Relaxed structures from a DFT study of randomly placed V atoms on Ru sites in Ru (P63/mmc); 3.1 per 100 lattice sites

They can include metastable forms, forms that only their symmetry keeps from distorting, and reference structures, such as a clean host or a free molecule. Many lattices were held, and may come from another functional. Learned potentials proposed many of the starting structures, and made any amorphous part.

A periodic cell (186 Ru and 6 V atoms), relaxed in PBEsol with the lattice free:
192
Lattice="5.371 -9.3017 -8.4755 10.7413 -0.0001 8.475 -5.3709 -9.3017 8.4756" pbc="T T T"
Ru 5.376 -10.852 -5.297
Ru 4.035 -8.527 -5.295
Ru 6.715 -8.532 -5.286
Ru 2.684 -12.404 -3.183
Ru 5.38 -12.402 -3.179
Ru 4.031 -10.068 -3.178
V 6.709 -10.09 -3.239
Ru 9.405 -10.067 -3.178
Ru 5.379 -7.772 -3.171
Ru 8.045 -7.772 -3.169
Ru 2.688 -7.749 -3.184
Ru 4.025 -5.429 -3.174
Ru 2.688 -15.495 -1.063
Ru 1.342 -13.179 -1.059
Ru 4.031 -13.173 -1.058
Ru 6.715 -13.169 -1.069
Ru 2.687 -10.852 -1.061
Ru 10.743 -10.853 -1.082
Ru 5.378 -10.831 -1.066
Ru 8.048 -10.837 -1.063
Ru 1.336 -8.522 -1.053
Ru 4.031 -8.535 -1.06
Ru 9.4 -8.532 -1.055
Ru 12.081 -8.523 -1.056
Ru 2.685 -6.195 -1.055
Ru 5.377 -6.201 -1.059
Ru 8.051 -6.201 -1.058
V 1.343 -3.875 -1.051
Ru 4.02 -3.883 -1.062
V 6.715 -8.515 -1.005
Ru 6.713 -10.073 1.047
Ru 2.677 -3.106 1.049
Ru -0.004 -17.057 1.056
Ru 2.691 -17.052 1.051
Ru 1.344 -14.73 1.065
Ru 4.027 -14.725 1.06
Ru 6.714 -14.726 1.059
Ru 0.003 -12.402 1.059
Ru 2.686 -12.405 1.058
Ru 5.374 -12.401 1.061
Ru 8.055 -12.399 1.058
Ru 10.738 -12.398 1.06
Ru 1.335 -10.077 1.059
Ru 4.033 -10.077 1.057
Ru 9.396 -10.073 1.057
Ru 12.081 -10.081 1.062
Ru 14.771 -10.07 1.06
V -0.001 -7.757 1.062
Ru 5.371 -7.751 1.06
Ru 8.049 -7.75 1.059
Ru 10.74 -7.754 1.061
Ru 2.681 -7.744 1.06
Ru 13.427 -7.75 1.059
Ru 1.351 -5.425 1.062
Ru 4.022 -5.424 1.056
Ru 6.719 -5.428 1.052
Ru 9.395 -5.427 1.06
Ru 0.01 -3.103 1.051
Ru 5.373 -3.088 1.061
Ru 1.341 -0.777 1.066
Ru 4.032 -17.831 3.183
Ru 0.002 -15.504 3.178
Ru 2.682 -15.504 3.175
Ru 5.369 -15.503 3.179
Ru 8.057 -15.502 3.178
Ru -1.344 -13.18 3.175
Ru 1.346 -13.183 3.179
Ru 4.026 -13.178 3.179
Ru 6.713 -13.173 3.171
Ru 9.395 -13.18 3.18
Ru 12.086 -13.176 3.177
Ru 2.685 -10.852 3.179
Ru 5.365 -10.851 3.182
Ru 10.743 -10.851 3.17
Ru 13.429 -10.854 3.178
Ru 0.001 -10.85 3.18
Ru 8.06 -10.85 3.182
Ru -1.337 -8.523 3.171
Ru 1.336 -8.52 3.171
Ru 4.027 -8.536 3.18
Ru 6.71 -8.528 3.168
Ru 9.4 -8.529 3.181
Ru 12.083 -8.529 3.179
Ru -0.006 -6.209 3.18
Ru 2.687 -6.202 3.18
Ru 5.376 -6.198 3.184
Ru 8.056 -6.197 3.191
Ru 10.742 -6.202 3.175
Ru 13.429 -6.2 3.178
Ru -1.345 -3.88 3.181
Ru 1.344 -3.874 3.166
Ru 4.024 -3.874 3.182
Ru 6.725 -3.87 3.181
Ru 9.393 -3.874 3.178
Ru 2.681 -1.559 3.177
V 5.377 -1.555 3.178
Ru 5.367 -17.057 5.294
Ru 8.056 -17.051 5.294
Ru 1.343 -14.737 5.299
Ru 4.029 -14.732 5.296
Ru 6.716 -14.725 5.297
Ru 9.399 -14.724 5.296
Ru 12.083 -14.731 5.295
Ru -2.689 -12.41 5.304
Ru -0.003 -12.402 5.296
Ru 2.685 -12.402 5.304
Ru 5.368 -12.405 5.297
Ru 8.056 -12.404 5.298
Ru 10.74 -12.403 5.296
Ru -1.338 -10.079 5.301
Ru 1.336 -10.079 5.3
Ru 4.033 -10.074 5.297
Ru 6.71 -10.08 5.292
Ru 9.403 -10.079 5.294
Ru 12.08 -10.079 5.293
Ru -0.001 -7.757 5.283
Ru 2.686 -7.752 5.301
Ru 8.057 -7.751 5.294
Ru -2.68 -7.74 5.298
Ru 5.367 -7.748 5.297
Ru 10.742 -7.749 5.314
Ru -1.348 -5.428 5.297
Ru 1.343 -5.428 5.301
Ru 4.027 -5.424 5.293
Ru 6.723 -5.428 5.297
Ru 9.391 -5.425 5.298
Ru 12.087 -5.419 5.297
Ru 2.682 -3.099 5.292
Ru 5.373 -3.087 5.292
V 8.048 -3.096 5.291
Ru 10.749 -3.095 5.296
Ru 6.701 -0.783 5.295
Ru 9.396 -17.829 7.417
Ru 5.372 -15.501 7.414
Ru 8.06 -15.503 7.416
Ru 10.742 -15.5 7.415
Ru 1.347 -13.176 7.411
Ru 4.024 -13.178 7.417
Ru 6.715 -13.177 7.421
Ru 9.397 -13.179 7.416
Ru -2.696 -10.859 7.412
Ru 2.687 -10.854 7.416
Ru 5.37 -10.857 7.419
Ru 10.739 -10.85 7.42
Ru 0.002 -10.849 7.432
Ru 8.06 -10.848 7.418
Ru -4.028 -8.526 7.42
Ru -1.339 -8.526 7.414
Ru 1.34 -8.522 7.412
Ru 4.027 -8.527 7.416
Ru 6.709 -8.527 7.414
Ru 9.411 -8.525 7.421
Ru -0.003 -6.205 7.418
Ru 2.685 -6.2 7.412
Ru 5.366 -6.199 7.418
Ru 8.061 -6.199 7.415
Ru 10.733 -6.202 7.417
Ru 4.027 -3.871 7.42
Ru 6.724 -3.869 7.412
Ru 9.391 -3.883 7.412
Ru 8.056 -1.56 7.412
Ru 10.745 -1.551 7.411
Ru 6.716 -14.726 9.535
Ru 9.397 -14.728 9.538
Ru 5.37 -12.399 9.531
Ru 8.055 -12.401 9.535
Ru -1.338 -10.079 9.538
Ru 1.334 -10.082 9.54
Ru 4.031 -10.076 9.532
Ru 6.713 -10.078 9.538
Ru 9.407 -10.077 9.536
Ru 0 -7.753 9.534
Ru 5.37 -7.753 9.534
Ru 2.69 -7.749 9.533
Ru 8.06 -7.745 9.532
Ru 4.025 -5.425 9.536
Ru 6.716 -5.428 9.539
Ru 9.394 -5.435 9.533
Ru 8.056 -3.099 9.514
Ru 2.681 -12.4 9.555
Ru 8.058 -6.203 11.644
Ru 6.716 -13.178 11.669
Ru 2.684 -10.866 11.658
Ru 8.05 -10.853 11.65
Ru 5.371 -10.85 11.654
Ru 1.336 -8.526 11.653
Ru 4.027 -8.527 11.653
Ru 6.715 -8.526 11.657
Ru 5.37 -6.202 11.653
Ru 4.032 -10.083 13.771
Ru 6.712 -10.082 13.779
Ru 5.366 -7.75 13.772

A periodic cell (186 Ru and 6 V atoms), relaxed in PBEsol with the lattice free:
192
Lattice="-8.0498 9.295 -4.2389 -2.6834 4.6443 12.7107 10.7416 9.3011 -0.0028" pbc="T T T"
Ru -6.711 8.516 -3.177
Ru -5.366 10.846 -3.177
Ru -2.68 10.846 -3.178
Ru -4.033 13.167 -3.181
Ru -1.341 13.174 -3.181
Ru 0 15.487 -3.183
Ru 2.685 15.502 -3.182
Ru 1.349 17.828 -3.187
Ru -4.027 5.421 -1.067
Ru -1.339 5.422 -1.058
Ru 1.353 5.444 -1.054
Ru -2.681 7.745 -1.063
Ru 0.004 7.738 -1.063
V 2.67 7.761 -1.061
Ru -6.701 10.071 -1.063
Ru -4.027 10.073 -1.067
Ru -1.339 10.07 -1.061
Ru 1.355 10.078 -1.062
Ru 4.013 10.058 -1.069
Ru 6.714 10.075 -1.068
Ru -5.368 12.397 -1.065
Ru -2.677 12.395 -1.062
Ru 0.002 12.399 -1.062
Ru 2.691 12.39 -1.068
Ru 8.06 12.397 -1.074
Ru -1.333 14.718 -1.057
Ru 1.349 14.725 -1.063
Ru 4.031 14.729 -1.071
Ru 0 17.045 -1.063
Ru 2.693 17.04 -1.065
Ru -5.363 7.744 -1.045
Ru 5.373 12.395 -1.049
Ru 4.022 8.508 1.035
Ru -0.005 1.547 1.06
Ru -1.345 3.87 1.061
Ru 1.349 3.874 1.058
Ru -2.688 6.193 1.061
Ru 0.002 6.204 1.057
V 2.683 6.177 1.118
Ru 5.371 6.209 1.051
Ru -6.704 8.51 1.063
Ru -4.036 8.515 1.064
Ru -1.339 8.519 1.056
Ru 1.35 8.502 1.05
Ru 6.708 8.526 1.074
Ru -8.052 10.839 1.057
Ru -5.363 10.844 1.063
Ru -2.683 10.84 1.057
Ru 0.001 10.841 1.058
Ru 2.69 10.841 1.06
Ru 5.366 10.845 1.054
Ru 8.057 10.848 1.054
Ru -6.704 13.163 1.065
Ru -4.027 13.16 1.064
Ru -1.339 13.169 1.057
Ru 1.346 13.17 1.059
Ru 4.036 13.166 1.059
Ru 6.706 13.163 1.063
Ru -2.669 15.5 1.055
Ru -0.003 15.493 1.057
Ru 2.691 15.495 1.06
Ru 5.378 15.496 1.067
V -1.338 17.813 1.055
Ru 1.343 17.825 1.052
Ru 0.003 3.097 3.18
Ru -4.024 5.426 3.179
Ru -1.338 5.422 3.18
Ru 1.35 5.424 3.176
Ru 4.03 5.422 3.178
V -5.365 7.748 3.178
Ru -2.683 7.739 3.178
Ru 0.004 7.742 3.178
Ru 2.688 7.743 3.164
Ru 5.375 7.751 3.179
Ru -6.696 10.071 3.174
Ru -4.028 10.071 3.178
Ru -1.341 10.066 3.173
Ru 1.351 10.077 3.179
Ru 4.027 10.076 3.184
Ru 6.722 10.071 3.168
Ru 9.394 10.074 3.179
Ru -8.051 12.393 3.178
Ru -5.365 12.394 3.177
Ru -2.674 12.393 3.178
Ru 0.007 12.397 3.179
Ru 2.695 12.387 3.172
V 5.377 12.394 3.171
Ru 8.054 12.388 3.175
Ru -4.018 14.722 3.173
Ru -1.339 14.719 3.17
Ru 1.349 14.719 3.175
Ru 4.032 14.728 3.174
Ru -2.669 17.047 3.17
Ru 2.695 17.038 3.174
Ru 0.002 17.054 3.165
Ru 1.351 19.365 3.164
Ru -1.345 3.87 5.298
Ru -2.684 6.198 5.291
Ru -0.003 6.198 5.303
Ru 2.685 6.198 5.286
Ru -4.03 8.516 5.292
Ru -1.337 8.519 5.296
Ru 1.341 8.519 5.297
Ru 4.036 8.524 5.293
Ru -8.05 10.84 5.293
Ru -5.364 10.841 5.29
Ru -2.677 10.844 5.297
Ru 0.003 10.845 5.296
Ru 2.688 10.84 5.284
Ru 5.365 10.848 5.294
Ru 8.057 10.842 5.288
Ru -9.394 13.167 5.297
Ru -6.706 13.166 5.293
Ru -4.025 13.169 5.293
Ru -1.337 13.174 5.289
Ru 1.347 13.168 5.304
Ru 4.038 13.174 5.284
Ru 6.707 13.166 5.285
Ru -5.363 15.492 5.29
Ru -2.679 15.495 5.297
Ru -0.003 15.492 5.291
Ru 2.698 15.494 5.28
Ru 5.373 15.502 5.283
Ru -4.019 17.819 5.298
Ru -1.337 17.817 5.278
Ru 1.348 17.824 5.293
Ru 4.04 17.817 5.286
Ru 0.012 20.139 5.289
Ru -1.339 5.421 7.415
Ru 1.346 5.426 7.415
Ru -5.364 7.744 7.398
Ru -2.68 7.745 7.419
Ru 0.006 7.746 7.42
Ru 2.69 7.748 7.409
Ru -6.701 10.072 7.415
Ru -4.023 10.073 7.417
Ru -1.34 10.075 7.41
Ru 1.348 10.078 7.414
Ru 4.032 10.074 7.415
Ru 6.716 10.07 7.41
Ru -8.046 12.394 7.418
Ru -5.366 12.392 7.413
Ru -2.679 12.39 7.41
Ru 0.01 12.397 7.425
Ru 2.689 12.391 7.415
Ru 5.375 12.398 7.393
Ru 8.06 12.396 7.417
Ru -6.702 14.717 7.414
Ru -4.023 14.721 7.413
Ru -1.332 14.72 7.408
Ru 1.353 14.721 7.41
Ru 4.032 14.725 7.418
Ru 6.723 14.724 7.42
Ru -5.363 17.044 7.41
Ru -2.674 17.044 7.412
Ru 0.009 17.043 7.407
Ru 2.693 17.041 7.419
Ru -1.33 19.369 7.409
Ru 1.348 19.369 7.406
Ru 0.009 21.694 7.407
Ru -2.679 6.2 9.532
Ru 0.001 6.196 9.537
Ru -4.024 8.52 9.531
Ru -1.335 8.523 9.531
Ru 1.341 8.523 9.531
Ru -8.05 10.841 9.533
Ru -5.37 10.84 9.532
Ru -2.674 10.846 9.535
Ru 2.677 10.846 9.527
Ru 5.367 10.848 9.533
Ru 0.014 10.86 9.544
Ru -6.707 13.163 9.533
Ru -4.022 13.172 9.528
Ru -1.324 13.175 9.535
V 1.36 13.18 9.467
Ru 4.03 13.176 9.536
Ru 6.714 13.17 9.529
Ru -2.68 15.49 9.531
Ru 0.001 15.485 9.535
Ru 2.692 15.49 9.527
Ru 5.374 15.495 9.528
Ru -1.335 17.817 9.523
Ru 1.346 17.818 9.53
Ru 4.034 17.818 9.526
Ru 4.03 10.075 11.65
Ru 2.673 12.389 11.645
Ru 5.372 12.394 11.645
Ru -1.339 5.42 11.654
Ru -2.68 7.746 11.653
Ru 0.003 7.752 11.654
Ru 1.341 10.09 11.654
Ru 6.719 14.724 11.651

A periodic cell (186 Ru and 6 V atoms), relaxed in PBEsol with the lattice free:
192
Lattice="1.3428 -2.3258 12.7007 -12.0906 -6.9803 0.0002 6.7081 -11.618 -4.2309" pbc="T T T"
Ru -5.384 -17.049 -3.194
Ru -2.697 -17.045 -3.171
Ru -4.036 -14.726 -3.171
Ru -1.356 -14.721 -3.176
Ru 1.337 -14.72 -3.15
Ru -0.01 -12.401 -3.185
Ru 2.688 -12.397 -3.172
Ru 5.356 -12.4 -3.164
Ru 4.02 -10.071 -3.149
Ru -4.038 -17.823 -1.055
Ru -5.38 -15.498 -1.055
Ru -2.695 -15.496 -1.057
Ru -6.722 -13.172 -1.058
Ru -4.032 -13.174 -1.055
Ru -1.342 -13.173 -1.051
Ru 1.336 -13.179 -1.054
Ru -8.058 -10.852 -1.055
Ru -5.374 -10.845 -1.059
Ru -2.692 -10.841 -1.056
Ru -0.003 -10.848 -1.056
Ru 2.688 -10.839 -1.059
Ru 5.357 -10.837 -1.051
Ru -6.717 -8.526 -1.061
Ru -1.348 -8.519 -1.056
Ru 1.343 -8.522 -1.054
Ru 4.029 -8.525 -1.052
Ru -2.686 -6.199 -1.056
Ru -0.001 -6.2 -1.057
Ru 2.685 -6.192 -1.057
Ru 1.344 -3.871 -1.057
Ru -0.001 -15.492 -1.05
V 4.015 -13.164 -1.047
Ru -4.023 -8.523 -1.042
V -2.68 -7.744 1.007
Ru -2.694 -17.052 1.06
Ru -5.391 -17.043 1.052
Ru -6.719 -14.73 1.059
Ru -4.04 -14.726 1.062
Ru -1.349 -14.719 1.061
V 1.339 -14.711 1.056
Ru -8.065 -12.403 1.06
Ru -5.381 -12.4 1.063
Ru -2.696 -12.399 1.061
Ru -0.011 -12.401 1.06
Ru 2.696 -12.408 1.059
Ru 5.356 -12.399 1.059
Ru -9.407 -10.077 1.06
Ru -6.718 -10.072 1.063
Ru -4.026 -10.063 1.068
Ru -1.359 -10.076 1.06
Ru 1.337 -10.066 1.058
V 4.016 -10.087 1.06
Ru -10.751 -7.761 1.066
Ru -8.062 -7.754 1.06
Ru -5.36 -7.751 1.069
Ru 2.676 -7.753 1.055
Ru -0.008 -7.743 1.059
Ru -6.715 -5.434 1.058
Ru -4.043 -5.435 1.052
Ru -1.345 -5.432 1.06
Ru 1.336 -5.425 1.061
Ru -2.688 -3.092 1.064
Ru -0.002 -3.1 1.06
Ru 4.023 -13.166 3.15
Ru -4.037 -17.83 3.186
Ru -1.352 -17.822 3.183
Ru -5.382 -15.501 3.176
Ru -2.692 -15.5 3.176
Ru -0.001 -15.489 3.171
Ru 2.67 -15.489 3.172
Ru -6.723 -13.177 3.178
Ru -4.034 -13.178 3.176
Ru -1.344 -13.173 3.172
Ru 1.337 -13.178 3.173
Ru 6.716 -13.168 3.186
Ru -8.059 -10.854 3.176
Ru -5.378 -10.843 3.174
Ru -2.683 -10.841 3.176
Ru -0.005 -10.845 3.177
Ru 2.687 -10.843 3.177
Ru 5.363 -10.842 3.18
Ru -9.405 -8.527 3.179
Ru -6.716 -8.53 3.176
V -4.042 -8.535 3.231
Ru -1.365 -8.53 3.167
Ru 1.339 -8.521 3.172
Ru 4.026 -8.524 3.168
Ru -8.06 -6.203 3.179
Ru -5.365 -6.194 3.18
Ru -2.699 -6.214 3.168
Ru -0.01 -6.2 3.17
Ru 2.686 -6.198 3.175
Ru -4.042 -3.871 3.177
Ru -1.341 -3.874 3.175
Ru 1.343 -3.871 3.178
Ru 0.004 -1.556 3.174
V -4.041 -19.375 5.294
Ru -5.388 -17.051 5.298
Ru -2.693 -17.054 5.299
Ru -0.012 -17.049 5.299
Ru -6.724 -14.73 5.296
Ru -4.039 -14.726 5.295
Ru -1.354 -14.722 5.297
Ru 1.333 -14.721 5.275
Ru 4.022 -14.719 5.291
Ru -8.067 -12.408 5.293
Ru -5.381 -12.401 5.295
Ru -2.695 -12.4 5.293
Ru -0.011 -12.404 5.299
Ru 2.681 -12.402 5.296
Ru 5.361 -12.393 5.304
Ru -9.412 -10.08 5.289
Ru -6.721 -10.08 5.291
Ru -4.039 -10.078 5.291
Ru -1.358 -10.071 5.295
Ru 1.331 -10.066 5.298
Ru 4.021 -10.073 5.275
Ru -10.752 -7.759 5.309
Ru -8.064 -7.753 5.293
Ru -5.38 -7.757 5.291
Ru -2.697 -7.754 5.277
Ru -0.007 -7.748 5.296
Ru 2.674 -7.75 5.297
Ru -6.716 -5.432 5.293
Ru -4.04 -5.434 5.293
Ru -1.347 -5.432 5.295
Ru 1.334 -5.425 5.293
Ru -2.685 -3.095 5.288
Ru -0.004 -3.104 5.283
Ru -4.035 -17.831 7.408
Ru -1.353 -17.825 7.409
Ru -5.378 -15.498 7.407
Ru -2.693 -15.497 7.414
Ru -0.004 -15.498 7.411
Ru 2.68 -15.496 7.409
Ru -6.719 -13.174 7.413
Ru -4.035 -13.176 7.41
Ru -1.344 -13.171 7.408
Ru 1.339 -13.175 7.407
Ru 4.027 -13.167 7.396
Ru 6.713 -13.164 7.404
Ru -8.061 -10.852 7.412
Ru -5.381 -10.85 7.414
Ru -2.683 -10.848 7.419
Ru -0.005 -10.847 7.413
Ru 2.686 -10.846 7.407
Ru 5.369 -10.848 7.408
Ru -9.41 -8.526 7.42
Ru -6.719 -8.533 7.413
Ru -4.028 -8.524 7.398
Ru -1.346 -8.528 7.413
Ru 1.342 -8.525 7.408
Ru 4.027 -8.52 7.405
Ru -5.37 -6.195 7.41
Ru -2.694 -6.195 7.41
Ru -0.004 -6.197 7.403
Ru 2.683 -6.196 7.412
Ru -1.34 -3.874 7.42
Ru 1.344 -3.871 7.412
Ru -5.383 -17.055 9.529
Ru -6.725 -14.725 9.527
Ru -4.036 -14.73 9.525
Ru -1.351 -14.726 9.529
Ru -8.063 -12.407 9.526
Ru -5.377 -12.406 9.533
Ru -2.69 -12.407 9.526
Ru -0.012 -12.403 9.522
Ru 2.677 -12.394 9.523
Ru -9.414 -10.083 9.526
Ru -6.722 -10.078 9.526
Ru -4.034 -10.073 9.523
Ru -1.351 -10.075 9.538
Ru 1.338 -10.07 9.523
Ru 4.02 -10.072 9.515
Ru -5.376 -7.755 9.525
Ru -2.7 -7.753 9.517
Ru 0 -7.753 9.522
Ru 2.679 -7.752 9.525
Ru -8.066 -7.749 9.529
Ru -4.035 -5.432 9.538
Ru -1.35 -5.428 9.527
Ru 1.338 -5.424 9.526
Ru 0.001 -3.106 9.523
Ru -8.059 -10.854 11.641
Ru -9.408 -8.529 11.636
Ru -6.715 -8.531 11.642
Ru -4.024 -8.527 11.644
Ru -5.369 -6.2 11.644
Ru -2.689 -6.198 11.644
Ru 0.004 -6.196 11.636
Ru 1.347 -3.873 11.636
Ru -1.341 -3.876 11.665
